Simulation summary

## Nb2S3Se (space group P-6m2), neutral S vacancy (site 2 of 3), 36-atom cell, from the pure elements
PET-OMat-S (machine-learned potential) results
remark: doubtful: it includes the strain energy of another functional's geometry
defect formation energy: 2.65 eV

## orthorhombic ordered Hf₀.₅Zr₀.₅MoSi (space group Pmc2₁), neutral antisite hafnium on the zirconium sublattice, 24-atom cell, from the pure elements
DFT (PBEsol) results
defect formation energy: 0.08 eV

## cubic ordered InAs₀.₇₅P₀.₂₅ (space group P-43m), neutral interstitial oxygen atom, 32-atom cell, from the pure elements
DFT (PBEsol) results
remark: doubtful: it includes the strain energy of another functional's geometry
defect formation energy: -1.77 eV

## orthorhombic PdPt₃Si₂ (space group Amm2), neutral antisite palladium on the platinum sublattice (site 1 of 4), 36-atom cell, from the pure elements
DFT (PBEsol) results
defect formation energy: -0.07 eV

## monoclinic Mg₂O₃Zn (space group P2/m), neutral oxygen vacancy defect (site 3 of 4), 24-atom cell, from the pure elements
DFT-LDA results
defect formation energy: 6.29 eV

## rhombohedral AgCrSe₂ (space group R3m), neutral antisite silver on the chromium sublattice, under +1% of biaxial strain in the (0001) plane, 28-atom cell, from the pure elements
MACE-MPA-0 (machine-learned potential) results
defect formation energy: 1.60 eV

## Sn3SSe5 (space group P3m1), neutral S-on-Se antisite (site 2 of 5), 36-atom cell, from the pure elements
PBE+D3(BJ) results
defect formation energy: -0.28 eV

## trigonal CHf₃N₂ (space group P-3m1), neutral nitrogen vacancy defect, 24-atom cell, from the pure elements
DFT (PBEsol) results
remark: doubtful
defect formation energy: 3.70 eV

## Ge7Si (space group C2/m), neutral Ge vacancy (site 4 of 5), 32-atom cell, Ge-rich
DFT (PBEsol) results
defect formation energy: 2.55 eV

## orthorhombic CaSb₂ (space group Cmcm), neutral interstitial oxygen atom, 30-atom cell, Ca-rich
DFT (PBEsol) results
remark: doubtful
defect formation energy: -2.64 eV

## hexagonal ordered InGa₀.₅Al₀.₅O₃ (space group P-6m2), neutral oxygen vacancy defect (next to 3 Ga), 30-atom cell, from the pure elements
DFT (PBE) results
remark: doubtful: it includes the strain energy of another functional's geometry
defect formation energy: 3.88 eV

## rhombohedral AlAs₆Ga₅ (space group R3), neutral antisite arsenic on the gallium sublattice (site 3 of 3), 48-atom cell, from the pure elements
DFT-LDA results
remark: doubtful: it includes the strain energy of another functional's geometry
defect formation energy: 1.71 eV

## InAlN2 (space group I-42d), neutral In vacancy, 32-atom cell, from the pure elements
DFT (PBE) results
defect formation energy: 5.24 eV

## NaH6TeO6F (space group R3), neutral H interstitial, 30-atom cell, from the pure elements
SevenNet-0+D3(BJ) (machine-learned potential) results
defect formation energy: -0.44 eV

## Mo2S3Se (space group P3m1), neutral Mo vacancy (next to 3 S and 3 Se), 24-atom cell, from the pure elements
PET-OMat-S+D3(BJ) (machine-learned potential) results
defect formation energy: 5.54 eV

## monoclinic ordered AlP₀.₂As₀.₄Sb₀.₄ (space group Cm), neutral antisite arsenic on the aluminum sublattice (next to 3 As and 1 Sb), 30-atom cell, from the pure elements
r2SCAN meta-GGA results
remark: doubtful: it includes the strain energy of another functional's geometry
defect formation energy: 2.30 eV